{"formula": "cubic ScIr₄Ga₃", "sg": "Im-3m", "xc": "DFT-r2SCAN", "magnetic moment [μ_B/atom]": 0.00}